{"formula": "Y₄Te₃Se₅", "sg": "No. 42", "xc": "optPBE-vdW", "remark": "doubtful: the cell and its end members may not have kept one structure", "energy of mixing from YTe2 and YSe2 in the P4/nmm structure [meV/atom]": 31.47}